Simulation summary

[r2SCAN] iron silicide FeSi₆₄ (P4̄3m): bulk modulus = 98 GPa
[r2SCAN] intermetallic Sr₂ScPd₃Sn₄ (P4̄m2): bulk modulus = 72 GPa
[r2SCAN+rVV10] C₁₁H₉FN₂O₂ (P1̄): bulk modulus = 16 GPa
[r2SCAN] intermetallic La₈AgAu₂ (C2/m): bulk modulus = 36 GPa